Computed values

La2NiAlO6 [C2/m, monoclinic]
functional: r2SCAN+U
hole effective mass at 15° from the normal to the bc plane: 1.1 m0
hole band mass in a direction inclined at 15° to [001]: 3.0 m0
hole effective mass along b: 5.4 m0

Rb2UTe3 [C2/m, monoclinic]
functional: r2SCAN+rVV10
effective hole mass along a direction 4° from the a axis: 2.9 m0
hole effective mass along b: 3.0 m0
hole effective mass at 4 degrees from the direction perpendicular to the ab plane: 14 m0

C10H15Cl [P-1, triclinic]
functional: r2SCAN+rVV10
effective mass of holes at 10° to the ac-plane normal: 1.6 m0
effective hole mass along a direction 10° from the a axis: 2.9 m0
hole band mass in a direction inclined at 2° to [001]: 18 m0

Ca2TeS [R-3m, rhombohedral]
functional: r2SCAN+rVV10
m_h (∥ ab): 0.52 m0
effective mass of holes in the c direction: 1.2 m0